Calculated properties

According to RPBE, fcc Ir Σ5 (310)[001] symmetric tilt grain boundary (remark: not checked against measurements) has a work of separation of 4.09 J/m².

At the r²SCAN level, the (312) twin boundary in MnP-type NiSi (remark: not checked against measurements; a lower structure may exist) shows a work of separation of 2.79 J/m².

At the PBEsol level, the (21-32) twin boundary in Mg-type Os (remark: not checked against measurements) shows a work of separation of 6.03 J/m².

At the RPBE level, the Σ9 (110)/(-7-78)[1-10] asymmetric tilt grain boundary in bcc Ta (remark: not checked against measurements; may depend on the cell's size) shows a work of separation of 3.53 J/m².

According to r²SCAN, the Mo-Mo contact between bcc (001) faces with interfacial O at 15.1 at/nm² (stacking from bottom to top, close-packed rows parallel) (remark: this method missed its lab check; an idealized interface; it has moments that may be an artifact; a lower structure may exist) has a work of separation (at the weakest cut) of 2.54 J/m².

At the r²SCAN level, the Σ5 (001) twist grain boundary in diamond-cubic C (remark: not checked against measurements) shows a work of separation of 7.69 J/m².

At the r²SCAN level, the Σ3 (110) twist grain boundary in rock-salt MgO (remark: not checked against measurements; the cut leaves faces that lie above the crystal's plain ones) shows a work of separation of 2.68 J/m².

According to RPBE, the Σ3 (77-5)/(-1 -1 11)[1-10] asymmetric tilt grain boundary in rock-salt TiN (remark: not checked against measurements) has a work of separation of 1.93 J/m².

According to r²SCAN, the (11-22) twin boundary in WC-type MoP (remark: not checked against measurements) has a work of separation of 3.20 J/m².

At the RPBE level, the fcc Cu(111)/F/fcc Cu(111) junction with 12 F atoms per nm² (lower layer first, close-packed directions parallel, aligned electrodes) (remark: the same calculation in r2SCAN missed its lab check; an idealized interface) shows a work of separation (at the weakest cut) of 0.22 J/m².

At the PBEsol level, the Σ51 (551)[1-10] symmetric tilt grain boundary in bcc W (remark: not checked against measurements; may depend on the cell's size) shows a work of separation of 5.32 J/m².

According to PBEsol, the (43-73) twin boundary in WC-type TaN (remark: not checked against measurements) has a work of separation of 4.44 J/m².